{"formula": "AlN(10-10) (clean surface)", "case": "Al atom (bonded to 2 C and Cl, and to N of the surface) of intact adsorbed AlMe2Cl, adsorbed at an areal density of 1.08/nm²", "xc": "HSE06 ΔSCF on r2SCAN+rVV10 geometries", "remark": "not checked against measurements; at best metastable, as a reacted form is lower", "Al 2p3/2 core-level shift with respect to Al bound to 2 C and Cl in gaseous dimethylaluminum chloride [eV]": -0.92}
{"formula": "a-Al2O3 (7.2 OH/nm²)", "case": "Al atom (bonded to O and 2 C, and to O of the surface) of intact adsorbed AlMe2(OiPr), adsorbed at an areal density of 0.90/nm²", "xc": "PBEsol ΔSCF on r2SCAN+rVV10 geometries", "remark": "not checked against measurements; one small patch, and a learned potential made the glass; the surface is metastable, as it has a lower form; a bond of the surface opens", "relative Al 2p3/2 binding energy (zero at Al bonded to O and 2 C in gas-phase Me2AlOiPr) [eV]": -0.93}
{"formula": "dried non-crystalline SiO2 with strained, surface-exposed Si and free OH at an areal density of 1.4 nm⁻²", "case": "Al atom (bonded to 2 C, and to O of the surface) of intact adsorbed AlMe3, adsorbed at an areal density of 0.69/nm²", "xc": "PBEsol ΔSCF on r2SCAN+rVV10 geometries", "remark": "not checked against measurements; one small patch, and a learned potential made the glass; the surface is metastable, as it has a lower form; partly dissociated, with a bond stretched by over 18%; at best metastable, as a reacted form is lower", "EB(Al 2p3/2) − EB(Al 2p3/2, Al bonded to 3 C in gaseous AlMe3) [eV]": 0.77}
{"formula": "Si(100)-(2×1), with one H on each dimer atom", "case": "Al atom (in C2H6Al; bonded to 2 C, and to Si of the surface) of reacted AlHMe2 (inserted into a surface Si-Si bond), coverage 0.85 per nm²", "xc": "r2SCAN ΔSCF on r2SCAN+rVV10 geometries", "remark": "not checked against measurements; other products may be lower", "core-level Al 2p3/2 binding-energy shift (relative to Al bonded to H and 2 C in gaseous AlHMe2) [eV]": -2.22, "initial-state part of the Al 2p3/2 shift (relative to Al bonded to H and 2 C in gaseous AlHMe2) [eV]": 0.17, "final-state (screening) part of the Al 2p3/2 shift (relative to Al bonded to H and 2 C in gaseous AlHMe2) [eV]": -2.39}
{"formula": "NiAl(110) (clean surface)", "case": "surface Al atom (bonded to 6 Ni and 4 Al, and to C of the adsorbate; level with the adsorbate-free surface's top heavy atom) beside intact adsorbed CH2, adsorbed at an areal density of 1.08/nm²", "xc": "PBEsol ΔSCF on r2SCAN+rVV10 geometries", "remark": "its lab check passed, but had no case like this", "Al 2p3/2 relative binding energy (substrate line set to zero) [eV]": 0.31}
{"formula": "NH2/NH-terminated β-Si3N4(0001) with 6.0 NH2 nm⁻² and 6.0 NH nm⁻²", "case": "Al atom (in C2H11AlHfN3; bonded to 2 N and 2 C) of the adsorbed product of the step Hf-N-H* + AlMe3 → Hf-N-AlMe2* + CH4 (earlier: HfCl4 binds at N-H and loses Cl as HCl, then NH3 replaces the grafted group's Cl with NH2, releasing HCl (three times)), adsorbed at an areal density of 0.67/nm²", "xc": "HSE06 ΔSCF on r2SCAN+rVV10 geometries", "remark": "not checked against measurements; the product may have lower forms", "EB(Al 2p3/2) − EB(Al 2p3/2, Al bonded to 3 C in gaseous AlMe3) [eV]": -3.56}
{"formula": "pristine ruthenium (0001) substrate", "case": "Al atom (bonded to 3 Cl, and to 3 Ru of the surface) of intact adsorbed AlCl3, adsorbed at an areal density of 0.99/nm²", "xc": "r2SCAN ΔSCF on r2SCAN+rVV10 geometries", "remark": "not checked against measurements; at best metastable, as a reacted form is lower", "aluminum 2p3/2 core-electron binding energy shift (ΔCEBE) from Al bonded to 3 Cl in gaseous AlCl3, after addition of the work function of the surface without adsorbate [eV]": -4.03, "initial-state Al 2p3/2 binding energy shift (vs. Al bound to 3 Cl in gaseous AlCl3, work function of the adsorbate-free surface added) [eV]": -1.07, "core-hole screening part of ΔEB(Al 2p3/2) relative to Al coordinated by 3 Cl in AlCl3(g), with the adsorbate-free work function Φ added [eV]": -2.96}
{"formula": "RuAl(110) (clean surface)", "case": "surface Al atom (bonded to 6 Ru and 4 Al, and to F and C of the adsorbate; level with the adsorbate-free surface's top heavy atom) beside reacted hexafluorobutadiene (split into 3 × F (on Al and Ru) and C4F3 (on Al and Ru)), adsorbed at an areal density of 1.00/nm²", "xc": "RPBE ΔSCF on r2SCAN+rVV10 geometries", "remark": "its lab check passed, but had no case like this; other products may be lower", "Al 2p3/2 relative binding energy (substrate line set to zero) [eV]": 1.14}
{"formula": "Mo(110)-(2×1) with 0.5 ML of O in threefold hollow sites", "case": "Al atom (in AlCl2; bonded to 2 Cl, and to 2 O of the surface) of reacted AlCl3 (split into AlCl2 (on O) and Cl (on Mo)), adsorbed at an areal density of 0.89/nm²", "xc": "RPBE ΔSCF on r2SCAN+rVV10 geometries", "remark": "not checked against measurements; other products may be lower", "aluminum 2p3/2 core-electron binding energy shift (ΔCEBE) from Al bonded to 3 Cl in gaseous AlCl3, after addition of the work function of the surface without adsorbate [eV]": -2.87}
{"formula": "a-InGaZnO4 (6.9 OH/nm²)", "case": "Al atom (in C4H10Al; bonded to 2 C, and to 2 O of the surface) of reacted AlEt3 (split into C4H10Al (on O) and C2H5 (on Ga)), adsorbed at an areal density of 0.86/nm²", "xc": "HSE06 ΔSCF on r2SCAN+rVV10 geometries", "remark": "not checked against measurements; one small patch, and a learned potential made the glass; the surface is metastable, as it has a lower form; other products may be lower", "Al 2p3/2 core-level shift (CLS) referenced to Al with 3 bonded C neighbors in the isolated AlEt3 molecule [eV]": -1.00}
{"formula": "clean NiSi(010) slab (Miller indices referred to the Pnma cell with b shortest)", "case": "Al atom (bonded to 3 C, and to 2 Ni of the surface) of intact adsorbed AlMe3, adsorbed at an areal density of 0.89/nm²", "xc": "r2SCAN ΔSCF on r2SCAN+rVV10 geometries", "remark": "not checked against measurements; the thin slab distorts; the surface is metastable, as it has a lower form; at best metastable, as a reacted form is lower", "core-level Al 2p3/2 binding-energy shift (relative to Al bonded to 3 C in gaseous AlMe3, after adding the adsorbate-free surface's work function) [eV]": -1.73, "initial-state part of the Al 2p3/2 shift (relative to Al bonded to 3 C in gaseous AlMe3, after adding the adsorbate-free surface's work function) [eV]": 1.16, "final-state (screening) part of the Al 2p3/2 shift (relative to Al bonded to 3 C in gaseous AlMe3, after adding the adsorbate-free surface's work function) [eV]": -2.89}
{"formula": "O-terminated TiN(111) (1 ML of O on the sites of the next N layer, with H on one third of the O atoms)", "case": "Al atom (bonded to 3 C, and to O of the surface) of intact adsorbed AlEt3, adsorbed at an areal density of 1.08/nm²", "xc": "RPBE ΔSCF on r2SCAN+rVV10 geometries", "remark": "not checked against measurements; an idealized termination", "core-level Al 2p3/2 binding-energy shift (relative to Al bonded to 3 C in gaseous AlEt3, after adding the adsorbate-free surface's work function) [eV]": -2.88}